DFT results

Zr3Te4 (Cmmm) | DFT-r2SCAN | net magnetic moment μ 0.00 μ_B/atom
AuPd2Ti2(100) slab (Cmcm) | DFT-r2SCAN | WF 4.85 eV
As2BCs3 (C2/c) | r2SCAN+rVV10 | mass density 4.04 g cm⁻³ | signed distance to the hull of all other phases (positive above) -53 meV/atom | cohesive energy per atom 3.01 eV per atom; vs experimental value: As2BCs3 (phase not stated): density = 3.929 g/cm³ (monoclinic, calculated from X-ray cell)
Ba2CaB6O12 (R-3) | DFT-r2SCAN | mass density 3.63 g cm⁻³ | signed distance to the hull of all other phases (positive above) -4 meV/atom | cohesive energy per atom 6.60 eV per atom
NiPdSi2 (Pmc21) | DFT-r2SCAN | heat of formation -0.48 eV per atom
MnPd5Zn2(114) slab (I4/mmm) | DFT-r2SCAN | surface formation energy 1.46 J m-2
AlGa2Pt5 (Pbam) | DFT-r2SCAN | mean atomic volume 14.8 Å^3/atom
AgAsSr (P63/mmc) | HSE06 with spin-orbit coupling | computed band gap 0.30 eV
cubic SiSr2(111) slab (Fm-3m) | DFT-r2SCAN | VBM depth below vacuum 2.45 eV
orthorhombic O3Sb2 (Pccn) | diffusion Monte Carlo on cohesion (with LDA's fixed nodes, against r2SCAN) | change in cohesive energy on going from DFT to diffusion QMC 0.01 eV per atom
orthorhombic perovskite CaCl3K | r2SCAN+rVV10 | net magnetic moment μ 0.00 μ_B/atom
Ca2N8Si5 (Cc) | derived from diffusion Monte Carlo on cohesion (with LDA's fixed nodes) and from the RPA on formation and cohesion (on r2SCAN's orbitals) | RPA underestimation of the cohesive energy 0.24 eV per atom
O7V3Zn (Pnma) | r2SCANh | heat of formation -2.50 eV per atom
O4TiV (C2221) | r2SCANh | mean atomic volume 11.1 Å^3/atom
Al8Mn4Y (I4/mmm) | DFT-r2SCAN | net magnetic moment μ 0.00 μ_B/atom
NiO6P2 (C2/c) | r2SCAN+U (remark: not an altermagnet) | current spin polarization along the optimal direction 0.00 % | largest altermagnetic band splitting 0.00 eV | average altermagnetic (AM) splitting of opposite-spin bands 0.000 eV
B2GeO6Sr (R-3) | DFT-r2SCAN | mass density 4.26 g cm⁻³ | signed distance to the hull of all other phases (positive above) 14 meV/atom | cohesive energy per atom 6.10 eV per atom
CsO2 (C2/m) | DFT-r2SCAN | modulus of rigidity 8 GPa | Young's modulus of elasticity 22 GPa
orthorhombic BaSi2 (Pnma) | r2SCAN+rVV10 | mass density 3.70 g cm⁻³ | signed distance to the hull of all other phases (positive above) -20 meV/atom | cohesive energy per atom 4.42 eV per atom; vs experimental value: density = 3.54 g/cm³ (orthorhombic BaSi2 type)
Cu6SiZn (P-6m2) | DFT-r2SCAN | heat of formation -0.07 eV per atom
KPt2S3 (R-3m) | DFT-HSE06 | computed direct gap Eg^dir 2.12 eV | computed band gap including spin-orbit coupling 2.03 eV
MgB2C2 (Pnnm) | derived from r2SCAN and from diffusion Monte Carlo on cohesion (with LDA's fixed nodes) | cohesive energy density (CED) from diffusion quantum Monte Carlo 0.649 eV/Å³
Be3Te4Zn(102) slab (I-42m) | DFT-r2SCAN | surface formation energy 0.40 J m-2
Pd7Au3 (C2/m) | DFT-r2SCAN (remark: the magnetic order is undecided) | maximum magnetic moment on an individual atom 0.19 μ_B | volume magnetization μ0M 0.09 T | absolute spin polarisation at the Fermi level 26 % | energy of the lowest non-ferromagnetic order relative to the ferromagnetic state 1 meV per magnetic atom
B3O6Sb (C2) | derived from diffusion Monte Carlo on cohesion (with LDA's fixed nodes) and from the RPA on formation and cohesion (on r2SCAN's orbitals) | RPA underestimation of the cohesive energy 0.34 eV per atom
AsCaNaO4 (Pnma) | DFT-HSE06 | computed direct gap Eg^dir 5.71 eV
Al3AsSe3 (Cm) | r2SCAN+rVV10 | net magnetic moment μ 0.00 μ_B/atom
AgMg2AlSe4 (I-42m) | AFQMC on the volume (with the RPA's size correction) | bulk modulus K calculated with AFQMC 56.2 GPa | V0 (AFQMC) 25.18 Å^3/atom | volume correction ΔV/V from AFQMC -1.1 %
Ni(N2H5)2(SO4)2 (P-1) | r2SCAN+rVV10 | heat of formation -0.88 eV per atom
alpha-Cu3V2O8 (P-1) | r2SCAN+rVV10 | mass density 4.62 g cm⁻³ | signed distance to the hull of all other phases (positive above) 10 meV/atom | cohesive energy per atom 5.20 eV per atom; vs experimental value: density = 4.5 g/cm³ (mcbirneyite, calculated from X-ray cell)
Ge3Ti5 (P63/mcm) | PBEsol+DMFT at 600 K with a fixed double counting | percentage of magnetic-ion-derived states at the poorer edge of the DMFT gap Eg, reported as 0 if Eg is zero or set by a wide band 0.00 %
Ga5MnV (Cmmm) | DFT-r2SCAN | bulk elastic modulus 108 GPa